First-principles data

interstitial W in amorphous Ta₃N₅ (net charge +6, Fermi energy at midgap, cell average over ground-state sites) was studied in r2SCAN+rVV10 on r2SCAN geometries (remark: not checked against measurements; a learned potential made the glass; the glass settled further in some cells), where its solution energy (against bulk W) equals -4.59 eV and its solution energy (against a free W atom) equals -12.94 eV.